Computed values

bare Ge(100) p(2×2) surface with tilted dimers, Cl atom (bonded to Ta; Cl-Ta 2.26 Å) of intact adsorbed TaCl5, adsorbate coverage of 0.78 per nm² by r²SCAN+rVV10 -> perpendicular height above the outermost heavy atom of the adsorbate-free substrate 2.6 angstrom
fluorinated wurtzite ZnO(10-10) slab, 11.9 F per nm², Cl atom (in Cl2HSi; bonded to Si; Cl-Si 2.03 Å) of reacted SiHCl3 (split into Cl2HSi (on O) and Cl (on Zn)), adsorbate coverage of 0.75 per nm² by r²SCAN+rVV10 (remark: the surface is metastable, as it has a lower form; other products may be lower) -> perpendicular height above the outermost heavy atom of the adsorbate-free substrate 0.7 angstrom